First-principles data

* NbRuPt2 (space group P4/mmm): MACE-MPA-0 (machine-learned potential) E_form -0.52 eV/atom
* MgHg2ZnTe4 (space group R3m, #160): PET-MAD-S 1.6 (machine-learned potential) average volume per atom 33.3 A^3/atom
* (100) LiRuO3 surface (space group Pnma, #62), d_slab = 10.3 Å: r2SCAN+D3(BJ)-ATM DOS within ~0.2 eV of EF 0.584 states/eV per atom
* CsMnBr3 (space group P63/mmc): hybrid DFT (HSE06) (remark: not the ground state) maximum atom-resolved spin moment 4.618 μ_B; vs experiment: ordered moment = 3.5 μB (CsNiCl3 type, for Mn, 4.5 K)
* CrB-type NbB (space group Cmcm), Ir substituting for Nb, 1 in 14: hybrid DFT (HSE06) DOS within ~0.4 eV of EF 0.266 states/eV per atom
* AgCu3Al6 (space group P3m1, #156), Si_Al center (site 2 of 6), 1/18 substitution: DFT-PBEsol substitution energy 0.73 eV
* RuNiAl12 (space group Amm2, #38), neutral V_Al center (next to 9 Al, 1 Ni and 1 Ru), 28 atoms per supercell, pure elements as reference: PET-OMAD-S (machine-learned potential) (remark: doubtful: a label or description may not fit the structure that was computed) energy of formation -0.07 eV
* (11-20) CsRb4I5 surface (space group R-3m, #166), d_slab = 7.8 Å: DFT (r2SCAN) ionization potential (IP) 5.29 eV
* YScCu (space group P4/nmm, #129), neutral Y_Sc center, 24 atoms per supercell, pure elements as reference: DFT (r2SCAN) energy of formation 0.37 eV
* AuAg3In2 (space group P3m1, #156): DFT (LDA) DOS within ~0.4 eV of EF 0.315 states/eV per atom
* Zr4NbN5 (space group R-3m, #166): r2SCAN+SOC DOS within ~0.4 eV of EF 0.333 states/eV per atom
* (010) Fe3B4 surface (space group Immm, #71), d_slab = 5.9 Å: GAM work function Φ 5.04 eV